Simulation summary

At the r2SCAN+rVV10 level, Rb2PaU2Se6 in #12 shows a N_V (300 K) of 8.1e+20 cm^-3, a separation of the two highest valence bands in the VBM spin channel of 0.00 eV and an absolute energy difference between the majority- and minority-spin VBMs of 2.15 eV.
At the r2SCAN+rVV10 level, CeSe2Br2 in P-1 shows a N_V (300 K) of 5.2e+20 cm^-3 and an E(VB) − E(VB−1) of 0.37 eV.